Simulation summary

## W₂MoC₃ (tungsten molybdenum carbide) (space group Cm, #8)
DFT-PBEsol results
calculated band gap: 0.0 eV